{"formula": "GaN (gallium nitride)", "case": "complex of Ca at the Ga position and Ge at the Ga position, charge +1, spin 1/2, about C1 symmetry, nucleus: Ga with 4 N at 1.93 to 1.95 Å, 3.37 Å from the atom with the most spin", "xc": "hybrid DFT (HSE06)", "remark": "the isotropic part lacks core polarization", "⁶⁹Ga A-tensor eigenvalue of least magnitude [MHz]": -10.1, "gallium-69 hyperfine parameter along the principal axis of second-strongest coupling [MHz]": -11.5, "largest-magnitude principal value of the ⁶⁹Ga hyperfine tensor [MHz]": -11.9}